Simulation summary

DFT-PBEsol gives 10H-ZnS [P63mc] (-3% uniaxial strain along [11-20]) a computed E_g of 2.0 eV. Experiment gives unstrained ZnS (phase not stated) a band gap of 3.68 eV (bulk, approximate value).

hybrid DFT (HSE06) gives HgO4Zn3 [P3m1] a computed E_g of 0.8 eV.

DFT-PBE predicts that HgCd3S2Te2 [P3m1] has a computed E_g of 0.0 eV.

HSEsol predicts that Hf2ZrGeO8 [Pmm2] has a computed E_g of 2.4 eV.

LDA+SOC predicts that Sn5Pb7Si4 [P3m1] has a computed E_g of 0.0 eV.

revTPSS gives LiNaNbO6Ta [R3] a computed E_g of 3.3 eV.

LAK gives NbO4Y [Cmmm] (pressure: 3 GPa) a computed E_g of 2.7 eV. Measurements on NbO4Y (C2/c) at ambient pressure find an optical gap of 4.3 eV (luminescence excitation spectrum).

r2SCAN0 gives cubic O3PbTi (optimized from Pm-3m input geometry) a computed E_g of 3.8 eV.

DFT (LDA) predicts that MgO4Sn3 [P4mm] has a computed E_g of 1.2 eV.

hybrid DFT (HSE06) predicts that Fe3Te3Tl [P6_3/m] (ε_[0001] = +1%, uniaxial) has a computed E_g of 0.0 eV.

hybrid DFT (HSE06) predicts that brookite O2Ti [Pbca] ((001) in-plane biaxial strain of -1.2%) has a computed E_g of 3.8 eV. In experiments on unstrained O2Ti (brookite, Pbca), the band gap is 3.2 eV (direct).

DFT (LDA) predicts that CuO3PbSr [Imm2] (pressure: 10 GPa) has a computed E_g of 0.0 eV.